First-principles data

At the PET-OMAD-S (machine-learned potential) level, MoRu2Al (#225) shows a Hill shear modulus of 88.17 GPa, an isotropic Young's modulus in the Voigt–Reuss–Hill (VRH) scheme of 236.9 GPa, a stiffness matrix element C11 of 321.1 GPa, a stiffness matrix element C12 of 217.0 GPa, a stiffness matrix element C44 of 125.5 GPa and a Poisson's ratio (Voigt–Reuss–Hill average) of 0.343.
At the DFT-PBEsol level, Cu2ScGaO4 (#166) (superlattice with a 1 + 1 repeat) shows a Hill shear modulus of 51.40 GPa, an isotropic Young's modulus in the Voigt–Reuss–Hill (VRH) scheme of 139.0 GPa, a stiffness matrix element C11 of 219.7 GPa, a stiffness matrix element C12 of 82.04 GPa, a stiffness matrix element C13 of 111.4 GPa and a stiffness matrix element C33 of 445.2 GPa.